Crystal; Space group; Case; Method; Volume [Å³/atom]
Mo6RuNi; Pm-3; -; PET-OMat-S (machine-learned potential); 15
AgCu2Sb2; P-3m1; at p = 2 GPa; PET-OMAD-S (machine-learned potential); 18
Ga2Al2N3As; P3m1; -; PET-OMat-S (machine-learned potential); 13
Ti3Mn2Al2B3; R-3m; -; PBE; 13